First-principles data

interstitial H at the Σ3 (111)[1-10] symmetric tilt grain boundary in CsCl-type NiAl, 1.76 solute atoms per nm²; PBEsol (remark: not checked against measurements); segregation energy from the same sort of site in bulk NiAl (negative if bound) (most stable site) -0.61 eV